DFT results

| crystal | case | theory | remark | min. d(O–Ru), adsorbate O to surface Ru [Å] | largest Si-O bond length change upon adsorption [Å] | largest C-H bond length change upon adsorption [Å] | largest C-O bond length change upon adsorption [Å] |
|---|---|---|---|---|---|---|---|
| SiMe3(OEt) adsorbed on bare Ru(0001) | undissociated, 0.99 molecules/nm² | r2SCAN+rVV10 | at best metastable, as a reacted form is lower in r2SCAN+rVV10 | 2.36 | 0.041 | 0.027 | 0.024 |